DFT results

Formula, Case, Theory, Remark, Result
Ge(111) with one Cl on each top Ge atom, "etch step (*Ge)2GeCl2 + HCl(g) → (*Ge)GeCl3 + *GeH (HCl breaking the Ge-Ge back bond; once the site has reacted with 1 HCl), lateral cell area of 1.25 nm²", RPBE//r²SCAN+rVV10, not checked against measurements; includes the strain of a crowded layer, "adsorption energy before reaction (negative if bound) 0.04 eV; reaction energy (from the separated reactants to the product, at the best site found) 0.86 eV"
an isolated pair of neutral P and Sr atoms, "lowest electronic state found, the interaction energy over the bare nuclei's repulsion", scalar-relativistic r²SCAN, not checked against measurements, screening function (0.2 Å apart) 0.258; screening function (0.25 Å apart) 0.198; screening function (0.3 Å apart) 0.155; screening function (0.35 Å apart) 0.124; screening function (0.4 Å apart) 0.102; screening function (0.45 Å apart) 0.0851